an N dangling bond (backed by three Ga) with added F near the interface of Si3N4 on the polar faces of GaN, 1.1 Å into the GaN from interface 2, the N face, (000-1), of GaN against Si3N4 by DFT (r2SCAN) (remark: one site in one model; the site was built around H, so may be tight; a lower structure may be missing; the passivant doesn't stay bonded at the defect; the defect moves or rebonds away from this site; not checked against measurements) -> F trapping energy relative to the F interstitial 4.9 Å into GaN (positive = bound), E$_F$ at the gap center of GaN 1.60 eV, binding energy of F (positive for bound) referenced to the F interstitial 4.9 Å deep in GaN, E$_F$ at the conduction-band minimum of GaN 1.32 eV